[r2SCAN+rVV10] a Ga dangling bond (backed by three N) near the interface of HfO2 on GaN(0001), 0.7 Å into the GaN from interface 1, the Ga face, (0001), of GaN against HfO2, total charge 0, reaction: Ga-H + H′2 → Ga-H′ + HH′ (remark: one path at one site in one model; not checked against measurements): E(initial) w.r.t. isolated passivated site (q = 0) + gas-phase H2 = 0.35 eV, relative energy of the transition structure (zero: neutral passivated defect alone + gaseous H2) = 1.87 eV, FS energy vs. lone neutral passivated center and H2(g) = 0.35 eV
[HSE06] Si dangling bond with three Si back-bonds in the near-interface region of Si(001) covered by HfO2, 0.6 Å into the Si from interface 1, the upper (001) face of Si against HfO2, total charge 0, reaction: Si-H + H′2 → Si-H′ + HH′ (remark: one path at one site in one model; an end point may not be fully relaxed; this method missed its lab check): E(initial) w.r.t. isolated passivated site (q = 0) + gas-phase H2 = 0.37 eV, FS energy vs. lone neutral passivated center and H2(g) = 0.46 eV
[HISS] an N dangling bond (backed by three Ga) near the interface of Al2O3 on GaN(0001), 1.0 Å into the GaN from interface 2, the N face, (000-1), of GaN against Al2O3, total charge 0, reaction: N-H + H′2 → N-H′ + HH′ (remark: one path at one site in one model; not checked against measurements): E(initial) w.r.t. isolated passivated site (q = 0) + gas-phase H2 = 0.76 eV, relative energy of the transition structure (zero: neutral passivated defect alone + gaseous H2) = 4.18 eV, FS energy vs. lone neutral passivated center and H2(g) = 0.75 eV
[HISS] SiO2/Si0.5Ge0.5(001) strained to Si, Si dangling bond (backed by two Si and one Ge, a centre of the Pb family) near the interface, 0.9 Å into the Si0.5Ge0.5 from interface 1, total charge 0, reaction: Si-H + H′2 → Si-H′ + HH′ (remark: one path at one site in one model; the same calculation in HSE06 missed its lab check): E(initial) w.r.t. isolated passivated site (q = 0) + gas-phase H2 = 0.11 eV, relative energy of the transition structure (zero: neutral passivated defect alone + gaseous H2) = 2.80 eV
[HISS] an As dangling bond (backed by two Ga and one As) near the interface of Al2O3 on As-terminated GaAs(001), 1.6 Å into the GaAs from interface 2, the lower As-terminated (001) face of GaAs against Al2O3, total charge 0, reaction: As-H + H′2 → As-H′ + HH′ (remark: one path at one site in one model; an end point may not be fully relaxed; the path dips below its start; not checked against measurements): E(initial) w.r.t. isolated passivated site (q = 0) + gas-phase H2 = 0.23 eV